First-principles data

CdInLa₂ in P4/mmm / PET-MAD-S 1.6 (machine-learned potential) / elastic stiffness constant C44: 24.04 GPa / Poisson's ratio from the Hill-averaged bulk and shear moduli: 0.410
Pb₃S₂Se₄Sn₃ in P3̄m1 / rev-vdW-DF2 / elastic stiffness constant C44: 43.62 GPa / Poisson's ratio from the Hill-averaged bulk and shear moduli: 0.254 / longitudinal sound speed in the polycrystalline material: 3.639 km s⁻¹ / transverse elastic wave velocity in the polycrystal: 2.090 km s⁻¹ / elastic-constant Debye temperature T_D: 226.8 K
HgLi₄P₂ in R3̄m / PET-OMAD-S (machine-learned potential) / elastic stiffness constant C44: 9.16 GPa / Poisson's ratio from the Hill-averaged bulk and shear moduli: 0.252
HfMnPdTi in P4mm / MACE-MPA-0 (machine-learned potential) / elastic stiffness constant C44: 47.88 GPa / Poisson's ratio from the Hill-averaged bulk and shear moduli: 0.354 / longitudinal sound speed in the polycrystalline material: 4.058 km s⁻¹ / transverse elastic wave velocity in the polycrystal: 1.932 km s⁻¹ / elastic-constant Debye temperature T_D: 258.4 K
CuMoZr₂ in Fm3̄m / DFT-PBEsol / elastic stiffness constant C44: 65.22 GPa / direction-averaged Drude plasma frequency: 4.929 eV / (ρλ)_avg over directions: 9.795 10⁻¹⁶ Ω m² / Poisson's ratio from the Hill-averaged bulk and shear moduli: 0.336 / longitudinal sound speed in the polycrystalline material: 5.221 km s⁻¹ / transverse elastic wave velocity in the polycrystal: 2.595 km s⁻¹
Ga2AlBSb4 in P3m1 / PET-OMat-S (machine-learned potential) / elastic stiffness constant C44: 26.38 GPa / Poisson's ratio from the Hill-averaged bulk and shear moduli: 0.258 / empirically estimated Vickers hardness: 4.512 GPa / longitudinal sound speed in the polycrystalline material: 4.244 km s⁻¹ / transverse elastic wave velocity in the polycrystal: 2.423 km s⁻¹ / elastic-constant Debye temperature T_D: 266.9 K
FrLi₃S₂ in P3̄m1 / PET-MAD-S 1.6 (machine-learned potential) / elastic stiffness constant C44: 4.94 GPa / Poisson's ratio from the Hill-averaged bulk and shear moduli: 0.310 / longitudinal sound speed in the polycrystalline material: 2.093 km s⁻¹ / transverse elastic wave velocity in the polycrystal: 1.099 km s⁻¹ / elastic-constant Debye temperature T_D: 113.6 K
Nb₃ScZr₂ in P6̄2m / SevenNet-l3i5 (machine-learned potential) / elastic stiffness constant C44: 21.31 GPa / Poisson's ratio from the Hill-averaged bulk and shear moduli: 0.424 / longitudinal sound speed in the polycrystalline material: 4.792 km s⁻¹ / transverse elastic wave velocity in the polycrystal: 1.738 km s⁻¹ / elastic-constant Debye temperature T_D: 213.2 K
HfMgPtZn in F4̄3m / DFT-PBEsol / elastic stiffness constant C44: 80.23 GPa / Poisson's ratio from the Hill-averaged bulk and shear moduli: 0.336 / longitudinal sound speed in the polycrystalline material: 4.162 km s⁻¹ / transverse elastic wave velocity in the polycrystal: 2.069 km s⁻¹ / elastic-constant Debye temperature T_D: 270.8 K
SnHg4Se5 in I-4 / MACE-MPA-0 (machine-learned potential) / elastic stiffness constant C44: 1.79 GPa / Poisson's ratio from the Hill-averaged bulk and shear moduli: 0.466 / longitudinal sound speed in the polycrystalline material: 2.305 km s⁻¹ / transverse elastic wave velocity in the polycrystal: 0.585 km s⁻¹ / elastic-constant Debye temperature T_D: 62.17 K
InBAl6N8 in P3m1 / PET-MAD-S 1.6 (machine-learned potential) / elastic stiffness constant C44: 89.85 GPa / Poisson's ratio from the Hill-averaged bulk and shear moduli: 0.325 / empirically estimated Vickers hardness: 11.55 GPa / longitudinal sound speed in the polycrystalline material: 8.638 km s⁻¹ / transverse elastic wave velocity in the polycrystal: 4.396 km s⁻¹ / elastic-constant Debye temperature T_D: 670.3 K
ZnTl2Se4 in I-42m / DFT (LDA) / elastic stiffness constant C44: 25.41 GPa / Poisson's ratio from the Hill-averaged bulk and shear moduli: 0.294 / longitudinal sound speed in the polycrystalline material: 2.886 km s⁻¹ / transverse elastic wave velocity in the polycrystal: 1.560 km s⁻¹ / elastic-constant Debye temperature T_D: 173.1 K